{"formula": "extra lead atom in CH2-bridged organosilicate glass (SiCOH) with a CH2 bridge fraction of 0.25", "case": "charge +2, mean over cells' lowest sites", "xc": "DFT (r2SCAN)", "remark": "the glass is a bond-switching model", "Bader charge of Pb [e]": 1.53, "net spin moment [μB]": 0.0}